Computed values

strontium zinc silicide (SrZnSi) in P63/mmc, no. 194, neutral C(i) center, vs. pure elements, 24 atoms/cell by r2SCAN+SOC => E_form 2.46 eV
Rb2AsOF5 in I4mm, no. 107, (1 0 0) slab, 5.9 Å thin film by r2SCAN+D3(BJ) => E_vac − E_CBM 2.06 eV